First-principles data

- Si vacancy defect near the (001) Si/Si2N2O interface, Δz = 9.0 Å into Si from interface 2, site with coordination 4 (all Si): hybrid DFT (HSE06) (remark: one site in one model; the defect moves or rebonds away from this site; this method missed its lab check) isotropic Si-29 hyperfine coupling of the atom with the most spin (charge state -1) -259.0 MHz